crystal & symmetry & case & theory & isotope shift of the harmonic wavenumber (¹⁵N in place of ¹⁴N at the defect's N) [cm-1] & isotope shift of the harmonic wavenumber (¹⁵N in place of ¹⁴N at an N 1.18 Å from the defect's N) [cm-1] \\
\hline
wurtzite GaN & P6$_{3}$mc & nitrogen self-interstitial paired with a substitutional aluminum impurity at the gallium site (N$_{i}$–Al$_{Ga}$), charge +2, C1 symmetry, local vibrational mode: the highest of 8, mainly a stretch of N-N & DFT-r2SCAN & -33.0 & -29.9 \\